{"compound": "monoclinic HfO2", "space_group": "P21/c", "system": "interstitial Mo, charge +2, spin 1, about Ci symmetry, nucleus: Mo with 6 O at 2.05 to 2.37 Å and 2 Hf at 2.56 Å, part of the defect and with the most spin", "method": "HSE06", "remark": "transition-metal guests' couplings missed their lab check; the ground state is unsure; the orbital term is left out, and may be large", "isotropic ⁹⁵Mo hyperfine coupling a [MHz]": 65.8, "axial ⁹⁵Mo hyperfine coupling b (A∥ = a + 2b) [MHz]": 12.5}